Relaxed structures from a DFT study of the recoil ejection of S from the surface of initially bare Cu(110), then modified (added S: 2.8 per nm²)

They can include metastable forms, forms that only their symmetry keeps from distorting, and reference structures, such as a clean host or a free molecule. Many lattices were held, and may come from another functional. Learned potentials proposed many of the starting structures, and made any amorphous part.

A slab (64 Cu and 2 S atoms), relaxed in r2SCAN with the first 24 atoms held:
66
Lattice="10.07 0 0 0 7.1206 0 0 0 23.8" pbc="T T F"
Cu 1.259 1.78 2
Cu 3.776 1.78 2
Cu 6.294 1.78 2
Cu 8.811 1.78 2
Cu 1.259 5.34 2
Cu 3.776 5.34 2
Cu 6.294 5.34 2
Cu 8.811 5.34 2
Cu 0 0 3.259
Cu 2.518 0 3.259
Cu 5.035 0 3.259
Cu 7.552 0 3.259
Cu 0 3.56 3.259
Cu 2.518 3.56 3.259
Cu 5.035 3.56 3.259
Cu 7.552 3.56 3.259
Cu 1.259 1.78 4.518
Cu 3.776 1.78 4.518
Cu 6.294 1.78 4.518
Cu 8.811 1.78 4.518
Cu 1.259 5.34 4.518
Cu 3.776 5.34 4.518
Cu 6.294 5.34 4.518
Cu 8.811 5.34 4.518
Cu 2.52 0.005 5.803
Cu 5.032 0.005 5.803
Cu 2.52 3.555 5.803
Cu 5.032 3.555 5.803
Cu 7.555 3.566 5.803
Cu 10.067 3.566 5.803
Cu 7.555 7.115 5.803
Cu 10.067 7.115 5.803
Cu 1.248 1.78 7.078
Cu 3.776 1.78 7.108
Cu 6.304 1.78 7.079
Cu 8.811 1.78 7.078
Cu 1.269 5.34 7.079
Cu 3.776 5.34 7.078
Cu 6.283 5.34 7.078
Cu 8.811 5.34 7.108
Cu 2.501 0.008 8.349
Cu 5.049 0.008 8.349
Cu 0.014 3.568 8.349
Cu 2.501 3.552 8.349
Cu 5.049 3.553 8.349
Cu 7.536 3.568 8.349
Cu 0.014 7.113 8.349
Cu 7.536 7.112 8.349
Cu 8.808 1.78 9.525
Cu 3.773 5.34 9.525
Cu 1.336 1.78 9.703
Cu 3.775 1.78 9.734
Cu 6.211 1.78 9.704
Cu 1.176 5.34 9.704
Cu 6.371 5.34 9.703
Cu 8.81 5.34 9.734
Cu 0.007 0.076 10.898
Cu 7.537 0.073 10.899
Cu 0.008 3.484 10.898
Cu 7.537 3.487 10.899
Cu 2.502 3.633 10.899
Cu 5.043 3.636 10.898
Cu 2.502 7.048 10.899
Cu 5.043 7.044 10.898
S 8.806 1.78 11.887
S 3.771 5.34 11.886
